Calculations on C7H6AgI2NS [P21/c] with r²SCAN+rVV10 yield a principal EFG component Vzz at the S site of 16.8 ×10²¹ V/m², a ηQ(S) of 0.52, a magnitude of CQ(S) of 28.2 MHz and a maximum sulfur nuclear quadrupole resonance (NQR) frequency of 14.7 MHz.

With r²SCAN+rVV10, we obtain for Ni5SiS2 [I4/mmm] a principal EFG component Vzz at the Si site of -0.47 ×10²¹ V/m², a ηQ(Si) of 0.00, a principal EFG component Vzz at the S site of -2.37 ×10²¹ V/m², a ηQ(S) of 0.00, a magnitude of CQ(S) of 3.97 MHz and a maximum sulfur nuclear quadrupole resonance (NQR) frequency of 1.99 MHz.

With r2SCAN, we obtain for MgPd2Bi [P4/mmm] a principal EFG component Vzz at the Mg site of 1.20 ×10²¹ V/m², a ηQ(Mg) of 0.00, a magnitude of CQ(Mg) of 5.77 MHz, a maximum magnesium nuclear quadrupole resonance (NQR) frequency of 1.73 MHz, a principal EFG component Vzz at the Pd site of -2.77 ×10²¹ V/m² and a ηQ(Pd) of 0.00.

With r2SCAN, we obtain for ZnSiO3 ilmenite a principal EFG component Vzz at the O site of -6.17 ×10²¹ V/m², a ηQ(O) of 0.31, a magnitude of CQ(O) of 3.82 MHz and a maximum oxygen nuclear quadrupole resonance (NQR) frequency of 1.12 MHz.

With r2SCAN, we obtain for Ba2H3At [P-3m1] a principal EFG component Vzz at the Ba site of 5.58 ×10²¹ V/m², a ηQ(Ba) of 0.00, a magnitude of CQ(Ba) of 31.9 MHz, a maximum barium nuclear quadrupole resonance (NQR) frequency of 15.9 MHz, a principal EFG component Vzz at the At site of 18.1 ×10²¹ V/m² and a ηQ(At) of 0.00.

With r2SCAN, we obtain for NbNiRhPt [I-4m2] a principal EFG component Vzz at the Nb site of -4.02 ×10²¹ V/m², a ηQ(Nb) of 0.00, a magnitude of CQ(Nb) of 31.1 MHz, a maximum niobium nuclear quadrupole resonance (NQR) frequency of 5.18 MHz, a principal EFG component Vzz at the Ni site of -4.90 ×10²¹ V/m² and a ηQ(Ni) of 0.00.

With r2SCAN, we obtain for Y2Rh3Ga5 [Ibam] a principal EFG component Vzz at the Y site of 5.61 ×10²¹ V/m² and a ηQ(Y) of 0.16.

Calculations on Ba2HfO2S2 [I4/mmm] with r2SCAN yield a principal EFG component Vzz at the S site of 2.88 ×10²¹ V/m², a ηQ(S) of 0.00, a magnitude of CQ(S) of 4.83 MHz and a maximum sulfur nuclear quadrupole resonance (NQR) frequency of 2.42 MHz.